Computed values

hybrid DFT (HSE06) gives interstitial cobalt (Co_i) in wurtzite gallium nitride (charge +2, spin 3/2, about C3v symmetry, nucleus: Ga with 4 N at 1.90 to 2.02 Å and 1 Co at 2.58 Å, 2.58 Å from the atom with the most spin, mean of 3 alike) (remark: the isotropic part lacks core polarization) a Fermi contact term for ⁶⁹Ga of -5.43 MHz and an axial hyperfine coupling constant b of ⁶⁹Ga (with A∥ = a + 2b) of 0.68 MHz.